Simulation summary

- electron-attachment-induced CO loss from gas-phase Rh(SiH3)(CO)4 giving Rh(SiH3)(CO)3⁻: r2SCAN-D4//ωB97X-D3(BJ) (remark: not checked against measurements) thermochemical threshold Eth(0 K) -0.92 eV
- the gas-phase dissociative ionization e⁻ + YMe2(OH) → YMe(OH)⁺ + CH3 + 2 e⁻: PBE0-D3(BJ)//ωB97X-D3(BJ) (remark: not checked against measurements) thermochemical threshold Eth(0 K) 8.32 eV